Computed values

Vacancy-assisted Mg migration in hexagonal Ta$_{2}$AlC (P6$_{3}$/mmc) (substitutional on the Al site, paired with V_Al) was studied in optB86b-vdW on r²SCAN geometries (remark: not checked against measurements; activation energies built on it missed their lab check), where its migration barrier within the (001) plane equals 0.81 eV and its highest transition-state energy among the impurity hops, referenced to the ground-state impurity–vacancy complex equals 0.81 eV.

Within DFT (r2SCAN), diffusion of the interstitial H along the coincidence interface of IrAl(110) with O-terminated α-quartz SiO2(0001) (10:6 surface unit cells, twist angle 0°, in-plane strain in SiO$_{2}$ of 1.4% and -0.6%) (remark: this method missed its lab check; an idealized interface) is found to have a migration barrier along [001] of 1.34 eV, a migration barrier along [1$\bar{1}$0] of 1.00 eV, a lowest activation energy for migration along the boundary minus that in the bulk of 0.43 eV and a migration barrier in the easiest direction minus the bulk's, plus the segregation energy of -2.29 eV.

Within optB86b-vdW on r²SCAN geometries, vacancy-assisted Y migration in cubic W (Im$\bar{3}$m) (substitutional on the W site, paired with V_W) (remark: not checked against measurements) is found to have a migration energy for three-dimensional diffusion of 1.93 eV, a highest transition-state energy among the impurity hops, referenced to the ground-state impurity–vacancy complex of 0.47 eV and a solute–vacancy binding enthalpy at 0 K (positive when the pair is bound) of 0.51 eV.

Within optB86b-vdW on r²SCAN geometries, Ni vacancy hopping in cubic NiSi$_{2}$ (Fm$\bar{3}$m) (self-diffusion) (remark: not checked against measurements; activation energies built on it missed their lab check) is found to have a migration energy for three-dimensional diffusion of 2.98 eV.

Within RPBE on r²SCAN geometries, vacancy-assisted Ni migration in hexagonal NbSi$_{2}$ (P6$_{2}$22) (substitutional on the Si site, paired with V_Si) (remark: not checked against measurements; activation energies built on it missed their lab check) is found to have a migration energy along [001] of 0.70 eV, an upper bound on the 3D migration barrier of 1.00 eV and a highest transition-state energy among the impurity hops, referenced to the ground-state impurity–vacancy complex of 0.70 eV.

Within DFT (PBEsol), diffusion of the interstitial N in bulk C54 TiSi2 (remark: the same calculation in r2SCAN missed its lab check) is found to have a migration activation energy of 0.81 eV.

Within RPBE on r²SCAN geometries, vacancy-assisted Ca migration in tetragonal NbAl$_{3}$ (I4/mmm) (substitutional on the Al site, paired with V_Al) (remark: not checked against measurements; activation energies built on it missed their lab check) is found to have a migration barrier within the (001) plane of 1.33 eV, an upper bound on the 3D migration barrier of 1.93 eV and a highest transition-state energy among the impurity hops, referenced to the ground-state impurity–vacancy complex of 1.33 eV.

Vacancy-assisted K migration in tetragonal Ru$_{2}$Al$_{3}$ (I4/mmm) (substitutional on the Ru site, paired with V_Ru) was studied in RPBE on r²SCAN geometries (remark: not checked against measurements; activation energies built on it missed their lab check), where its migration barrier within the (001) plane equals 3.98 eV, its upper bound on the 3D migration barrier equals 7.80 eV and its highest transition-state energy among the impurity hops, referenced to the ground-state impurity–vacancy complex equals 3.98 eV.

Within optB86b-vdW on r²SCAN geometries, interstitial Al diffusion in orthorhombic TiSi (Pnma) (b < c < a) (remark: not checked against measurements) is found to have a migration energy along [100] of 2.11 eV, a migration energy for three-dimensional diffusion of 2.14 eV, a formation energy of the highest transition state for Al migration, referenced to bulk Al of 6.22 eV, an energy of the true interstitial relative to the lowest-energy configuration, in which it occupies a host site of 0.46 eV and a direct interstitial hopping barrier (no intermediate substitutional configuration) of 1.68 eV.

Within PBEsol on r²SCAN geometries, Sc migration by the vacancy mechanism in ZrN (Fm-3m) (on Zr's site, paired with a vacancy of Zr) (remark: not checked against measurements; activation energies built on it missed their lab check) is found to have a migration energy for three-dimensional diffusion of 4.56 eV and a highest transition-state energy among the impurity hops, referenced to the ground-state impurity–vacancy complex of 3.86 eV.

Within DFT (PBEsol), interstitial Zn diffusion in cubic CaF$_{2}$ (path: the lowest for long-range travel, charge 0) (remark: an unconfirmed saddle; not checked against measurements) is found to have a migration barrier E$_{m}$ of 1.15 eV, an activation volume for migration (positive when the barrier increases with pressure) of 1.7 Å3, a minimum ∂E$_{m}$/∂ε$_{biax}$ over orientations, (001) plane, tensile strain positive of -27 meV/%, a biaxial strain sensitivity of the activation energy for migration, (001) plane, tension positive, signed maximum over orientations of -6 meV/%, a min. dE_m/dε over orientations (uniaxial stress ∥ [110], tensile ε > 0) of -39 meV/% and a maximum strain derivative of the migration barrier over orientations, uniaxial stress along [110] (tensile strain positive) of 36 meV/%.

Interstitial Cr diffusion in hexagonal Hf (P6$_{3}$/mmc) was studied in PBEsol on r²SCAN geometries (remark: not checked against measurements; activation energies built on it missed their lab check), where its migration energy along [001] equals 0.15 eV and its migration energy for three-dimensional diffusion equals 0.44 eV.

Within RPBE on r²SCAN geometries, Cr migration by the interstitial mechanism in Ta (Im-3m) (remark: not checked against measurements; activation energies built on it missed their lab check) is found to have a migration energy for three-dimensional diffusion of 0.30 eV.

Within RPBE on r²SCAN geometries, interstitial Ga diffusion in hexagonal V$_{2}$AlC (P6$_{3}$/mmc) (remark: not checked against measurements) is found to have a migration barrier within the (001) plane of 0.17 eV, an upper bound on the 3D migration barrier of 6.05 eV and a formation energy of the highest transition state for Ga migration, referenced to bulk Ga of 3.24 eV.

diffusion of the interstitial H along the coincidence interface of Pnma NiSi(010) with two sheets of graphene (matched at 4:21 surface cells, rotated by 12.6°, graphene strained by 2.4% and 1%) was studied in r²SCAN+rVV10 (remark: the same calculation in r2SCAN missed its lab check; an idealized interface), where its migration barrier along [100] equals 0.79 eV, its migration barrier along [00$\bar{1}$] equals 0.79 eV, its lowest activation energy for migration along the boundary minus that in the bulk equals 0.51 eV and its migration barrier in the easiest direction minus the bulk's, plus the segregation energy equals -1.08 eV.

Vacancy-assisted Ge migration in orthorhombic IrSi (Pnma) (replacing silicon, paired with a silicon vacancy, b the shortest and c the longest axis) was studied in DFT (r2SCAN) (remark: not checked against measurements; activation energies built on it missed their lab check), where its migration energy along [010] equals 1.33 eV, its upper bound on the 3D migration barrier equals 1.96 eV and its highest transition-state energy among the impurity hops, referenced to the ground-state impurity–vacancy complex equals 1.12 eV.

Interstitial Ge diffusion in cubic HfN (Fm$\bar{3}$m) was studied in DFT (r2SCAN) (remark: not checked against measurements), where its migration energy for three-dimensional diffusion equals 3.39 eV and its formation energy of the highest transition state for Ge migration, referenced to bulk Ge equals 11.97 eV.

Vacancy-assisted Ca migration in cubic TiC (Fm$\bar{3}$m) (substitutional on the Ti site, paired with V_Ti) was studied in optB86b-vdW on r²SCAN geometries (remark: not checked against measurements; an upper bound; a lower path may be missing; activation energies built on it missed their lab check), where its migration energy for three-dimensional diffusion equals 4.49 eV and its highest transition-state energy among the impurity hops, referenced to the ground-state impurity–vacancy complex equals 4.10 eV.

Within PBEsol on r²SCAN geometries, Nb migration by the vacancy mechanism in Ti5Si3 (P63/mcm) (on Ti's site, paired with a vacancy of Ti) (remark: not checked against measurements; activation energies built on it missed their lab check) is found to have a migration energy along [001] of 3.08 eV, an upper bound on the 3D migration barrier of 3.63 eV and a highest transition-state energy among the impurity hops, referenced to the ground-state impurity–vacancy complex of 1.89 eV.

Vacancy-assisted Bi migration in cubic ZrC (Fm$\bar{3}$m) (substitutional on the Zr site, paired with V_Zr) was studied in DFT (r2SCAN) (remark: not checked against measurements; an upper bound; a lower path may be missing; activation energies built on it missed their lab check), where its migration energy for three-dimensional diffusion equals 5.83 eV and its highest transition-state energy among the impurity hops, referenced to the ground-state impurity–vacancy complex equals 4.20 eV.

Within optB86b-vdW on r²SCAN geometries, interstitial Ga diffusion in tetragonal TiTaN$_{2}$ (I4$_{1}$/amd) (ordered alloy) (remark: not checked against measurements) is found to have a migration energy along [010] of 1.34 eV, a migration energy for three-dimensional diffusion of 1.59 eV, a formation energy of the highest transition state for Ga migration, referenced to bulk Ga of 10.64 eV, an energy of the true interstitial relative to the lowest-energy configuration, in which it occupies a host site of 1.14 eV and a direct interstitial hopping barrier (no intermediate substitutional configuration) of 0.19 eV.

Within RPBE, diffusion of the pair of substitutional C and a vacancy on N sites along the (10-12) twin boundary in WC-type TaN (remark: not checked against measurements) is found to have a migration barrier along [1$\bar{2}$10] of 3.23 eV, a migration barrier along [10$\bar{1}$$\bar{1}$] of 4.04 eV, a lowest activation energy for migration along the boundary minus that in the bulk of -0.74 eV and a migration barrier in the easiest direction minus the bulk's, plus the segregation energy of -2.23 eV.

Within DFT (PBEsol), Sn migration by the interstitial mechanism in BN (F-43m) (path: the lowest for long-range travel, charge +2) (remark: not checked against measurements) is found to have a migration barrier E$_{m}$ of 6.55 eV.

diffusion of the Ru vacancy along the coincidence interface of RuAl(110) with Ti-terminated TiN(111) (13:21 surface unit cells, twist angle 11.3°, in-plane strain in TiN of 1.7% and -1.2%) was studied in DFT (r2SCAN) (remark: this method missed its lab check; an idealized interface), where its migration barrier along [001] equals 2.48 eV, its migration barrier along [1$\bar{1}$0] equals 2.32 eV, its lowest activation energy for migration along the boundary minus that in the bulk equals 0.21 eV and its migration barrier in the easiest direction minus the bulk's, plus the segregation energy equals -0.11 eV.